Calculated properties

crystal, symmetry, theory, magnetization M [μB/atom]
Ba2CuO2Br, R-3m, HSEsol, 0.00
IrCuB, Fddd, PBE, 0.00
AgHgOBr, Pmma, r²SCAN+rVV10, 0.00
orthorhombic SrS2O7, Pmn2_1, r²SCAN+rVV10, 0.00